DFT results

When Hf4Zn2In5 (P2/m) is calculated with r²SCAN, the bulk modulus B is 102 GPa. When La4FeCuCo2Ge8 (Cm) is calculated with MACE-MPA-0 (machine-learned potential), the bulk modulus B is 85 GPa. When Mg2Pd5Ag5 (C2/m) is calculated with SevenNet-l3i5 (machine-learned potential), the bulk modulus B is 105 GPa. When FeSN (Pmn21) is calculated with MACE-MPA-0 (machine-learned potential), the bulk modulus B is 151 GPa. When MnCuFe₈Pd₄Ni₂ (I4/mmm) is calculated with PET-OMat-S (machine-learned potential), the bulk modulus B is 117 GPa. We ran PET-OMat-S (machine-learned potential) on Ga₅AlPNAs₄ (Cm) and found that its bulk modulus B is 70 GPa. We ran PET-OMat-S (machine-learned potential) on Pd₂₀AgAu₃ (I4/mmm) and found that its bulk modulus B is 154 GPa. We ran rVV10 on ordered GaSe₀.₇₅S₀.₂₅ (P-6m2) and found that its bulk modulus B is 32 GPa. When Pu4SeS3 (Pm-3m) is calculated with MACE-MPA-0 (machine-learned potential), the bulk modulus B is 75 GPa. When Pd₅Au (C2/m) is calculated with EAM (force field), the bulk modulus B is 185 GPa. When CaSnSe2 (P4/mmm) is calculated with vdW-DF2, the bulk modulus B is 43 GPa. When Zr₂PS₂ (R-3m) is calculated with BEEF-vdW, the bulk modulus B is 36 GPa. We ran GGA-PBEsol on V₆CrGa (Pm-3) and found that its bulk modulus B is 201 GPa. When Mg2Hg2SeS3 (Pm) is calculated with r²SCAN, the bulk modulus B is 56 GPa. When ordered Cs₀.₅K₀.₅PbBr₃ (Amm2) is calculated with r²SCAN, the bulk modulus B is 18 GPa. When AuAlSe₂ (C2/m) is calculated with HSE, the bulk modulus B is 68 GPa. When ordered YZn₄In₀.₅Ga₀.₅ (Immm) is calculated with PET-OMAD-S (machine-learned potential), the bulk modulus B is 81 GPa. We ran EAM (force field) on Co₂PtNi₈ (C2/m) and found that its bulk modulus B is 189 GPa. We ran GGA-PBEsol on Ni5Pd3Cu4Sn4 (Pmmm) and found that its bulk modulus B is 168 GPa. We ran PET-OMAD-S (machine-learned potential) on Pd4Ag3AuZn2 (Amm2) and found that its bulk modulus B is 147 GPa. When Cs2MgBr3Cl (Immm) is calculated with GGA-PBEsol, the bulk modulus B is 18 GPa. When ordered Cu₂MgSi₀.₅Ge₀.₅Se₄ (Amm2) is calculated with PET-OMAD-S+D3(BJ) (machine-learned potential), the bulk modulus B is 70 GPa. When WNiIrCo (Ama2) is calculated with MACE-MPA-0 (machine-learned potential), the bulk modulus B is 300 GPa. We ran PET-OMat-S (machine-learned potential) on Ba₂Co₃O₅ (Immm) and found that its bulk modulus B is 82 GPa.